First-principles data

[r²SCAN+rVV10] Cu(111)/Mo(111) junction: ideal work of separation = 3.36 J/m2, shortest interatomic distance across the interface = 2.52 angstrom, Φ(Cu) − Φ(Mo) = 0.866 eV
[r²SCAN with HSE06 band edges] Cr on amorphous SiO2 (remark: a learned potential made the glass; doubtful): p-type Schottky barrier height = 5.18 eV
[r²SCAN+rVV10 with HSE06 band edges] hexagonal CdS(10-10)/ZrSiO4(100) interface: barrier height for holes going from CdS to ZrSiO4 = 3.06 eV, barrier height for electrons going from ZrSiO4 to CdS = -1.23 eV
[r²SCAN+rVV10 with HSE06 band edges] Fm-3m Li2O(111) on I41/amd TaBO4(100): barrier height for holes going from Li2O to TaBO4 = -0.614 eV, barrier height for electrons going from TaBO4 to Li2O = 0.759 eV
[r²SCAN+rVV10 with HSE06 band edges] Ga4GeO8(20-1) contacted by TiGe2(010) (remark: this method failed a lab check: a barrier's change between two metals on one substrate): n-type Schottky barrier height = 0.00898 eV, p-type Schottky barrier height = 4.24 eV
[r²SCAN+rVV10] CuZn(110) on Mo2C(110) (ζ-Fe2N structure): ideal work of separation = 3.20 J/m2, work of adhesion W_ad (at most 2γ_metal) = 3.20 J/m2, contact angle = 10.3 degrees, metal–substrate distance = 1.86 angstrom
[DFT (r2SCAN)] Mg3MoO6 (space group R-3): magnetization M = 0.0 Bohr magnetons per atom
[r²SCAN+rVV10] FeP2(010)/CuInO2(11-20) junction: ideal work of separation = 1.71 J/m2, shortest interatomic distance across the interface = 1.61 angstrom, interface dipole barrier = 1.24 eV
[r²SCAN+rVV10 with HSE06 band edges] MnO(100) contacted by MgAu(110) (remark: this method failed a lab check: a barrier's change between two metals on one substrate): n-type Schottky barrier height = 1.22 eV, p-type Schottky barrier height = 1.79 eV
[r²SCAN+rVV10] TiTe5 (space group Cmcm): magnetization M = 0.0 Bohr magnetons per atom
[r²SCAN with hybrid band edges] amorphous Si0.7Er0.3O1.59N0.18/GaN gate stack (remark: a learned potential made the glass; this method failed a lab check: barrier for electrons; 4f levels left out): barrier height for electrons going from GaN to Si0.7Er0.3O1.59N0.18 = 3.02 eV
[r²SCAN+rVV10 with HSE06 band edges] rhombohedral InSe(0001) contacted by WTe2(001) (remark: this method failed a lab check: a barrier's change between two metals on one substrate): n-type Schottky barrier height = 0.152 eV, p-type Schottky barrier height = 0.972 eV